First-principles data

Formula, Symmetry, Theory, Calculated smallest valence-to-conduction band separation at the same k-point [eV]
HfC2O6, "P2_1/c, no. 14", r2SCAN, 4.04